Simulation summary

Calculations on NH3(ads) → NH2(ads) + H(ads) on Mo(110) at a PhEt precoverage of 1.1 nm⁻² (1.75 nm² cell, PhEt: ethylbenzene) with r2SCAN+rVV10//rev-vdW-DF2 (remark: not checked against measurements) yield a reaction energy with each species adsorbed separately of -0.97 eV. Calculations on the ring-opening step cyclo[C(C)CCHC(CC)CHCH]* -> CCHC(CC)CHCHCC* on the Ru(0001) surface with RPBE//rev-vdW-DF2 (remark: not checked against measurements) yield a reaction energy with each species adsorbed separately of -0.15 eV.